Compound & Space group & System & Method & Remark & CBM effective mass [m_0] \\
\hline
tetragonal O$_{6}$PbSrTi$_{2}$ & P4/mmm & -3% biaxial strain in (001), no Poisson relaxation & vdW-DF-cx & doubtful & 0.58 \\
Cu2GaAlSe4 & I-4 & +3% uniaxial strain along [100], other dimensions held & DFT (PBEsol) & - & 0.06 \\
monoclinic O$_{6}$Si$_{2}$Ti & C2 & +2% biaxial strain in (100), no Poisson relaxation & DFT (r2SCAN) & doubtful & 5.41 \\
I$_{6}$PbSn & - & atomically thin sheet, +4.8% equibiaxial in-plane strain & DFT (PBEsol) & doubtful & 3.04 \\
tetragonal zinc fluoride & - & biaxially strained by +0.8% in the (001) plane & DFT (LDA) & - & 0.42 \\
orthorhombic AgCuS$_{3}$Th & Cmcm & at the lattice parameters of KThCuS$_{3}$ & DFT (r2SCAN) & - & 1.14 \\
KSb2NbO6 & P4mm & - & DFT (LDA) & - & 0.54 \\
monoclinic Hf$_{2}$S$_{6}$Ti & C2/m & biaxially strained by +1% in the (001) plane & LAK & doubtful & 0.89 \\